Simulation summary

formula	space group	case	method	result
SrLa$_2$Hf$_3$O$_9$	#164	same cell size and shape as SrLa$_2$Ti$_3$O$_9$	DFT-PBEsol	electronic DOS in a window of about ±0.4 eV centered on the Fermi energy 0.334 states/eV per atom
Fe$_2$PtPd	#123	opposite spins on successive (001) layers	DFT-PBE	electronic DOS in a window of about ±0.4 eV centered on the Fermi energy 0.971 states/eV per atom; maximum site-projected spin moment 2.997 μB; total energy with respect to the ferromagnetically initialised solution 42.21 meV per Fe atom